DFT results

Within r2SCAN+U, CaCrO(PO4) (C2/c) is found to have a C11 of 207 GPa, a C12 of 70.6 GPa, a C13 of 56.6 GPa, a C22 of 315 GPa, a C23 of 92.8 GPa and a C33 of 222 GPa. Within r2SCAN+rVV10, C26H22N6S8 (P-1) is found to have a ⟨q_Bader⟩(C) of 0.16 e, a ⟨q_Bader⟩(H) of 0.06 e, a ⟨q_Bader⟩(N) of -1.28 e and a ⟨q_Bader⟩(S) of 0.28 e. NaVTe2 (C2/m) was studied in r2SCAN+rVV10, where its average volume of sodium atoms by Bader partitioning equals 9.8 Å^3, its average volume of vanadium atoms by Bader partitioning equals 12.3 Å^3 and its average volume of tellurium atoms by Bader partitioning equals 40.6 Å^3. La2PdPt4Ge3 (P-4m2) was studied in r²SCAN, where its average volume per atom equals 19.6 Å3/atom. Within r²SCAN, Ti3TaGe2C2 (P3m1) is found to have a ΔEf of -0.81 eV per atom. Within r²SCAN, IrPt8 (I4/mmm) is found to have an average volume per atom of 15.2 Å3/atom. Within r2SCAN+rVV10, YbMg2Sb2 (P-3m1) is found to have a plasma frequency of 0.64 eV, a √⟨v_F²⟩ of 1.97 ×10⁵ m/s, a ρλ of 352 ×10⁻¹⁶ Ω m², a minimum plasma energy ħω_p of 0.34 eV, a Drude plasma energy (maximum over directions) of 0.74 eV and a ρ0λ along the best axis of 278 ×10⁻¹⁶ Ω m². Within r²SCAN, CrPSe (P213) is found to have a calculated energy band gap of 1.37 eV.